DFT results

According to HSE, a slab model of the (11-20) surface of CuO2Br (approximately 9 Å thick, indexed in the ordered unit cell, with Ni on the outermost Cu sites) has a calculated E_g of 0.0 eV. According to r2SCAN+rVV10, WMo2S4Te2 (space group Cm, no. 8) has a directional harmonic mean hole mass ⟨1/m_h*⟩⁻¹ of 1.040 m_e.